Q: What does HSE06 give for Al2BiSbO8 in Cmmm (remark: doubtful)?
A: The theoretical maximum gap around the Fermi energy is 2.107 eV.

Task: estimate the PBEsol result for a neutral K vacancy (site 2 of 2) in K2NaInBr4 in P2/m (32-atom cell) (remark: doubtful: the moment doesn't fit the electron count, so bands are partly filled on this k-mesh).
Answer: theoretical maximum gap around the Fermi energy 2.670 eV and theoretical gap between the highest occupied and lowest unoccupied levels 0.000 eV

Q: What does HSE06 give for Bi substituting for Se in Cd2HgSeTe2 in Cmc21 (1 in 6)?
A: The theoretical maximum gap around the Fermi energy is 0.477 eV and the theoretical gap between the highest occupied and lowest unoccupied levels is 0.000 eV.

Task: estimate the BLYP result for a Sb-for-Te substitution (site 3 of 3) in orthorhombic Pb6SeTe5 in Pmmm (site fraction 1/10).
Answer: theoretical maximum gap around the Fermi energy 0.412 eV and theoretical gap between the highest occupied and lowest unoccupied levels 0.000 eV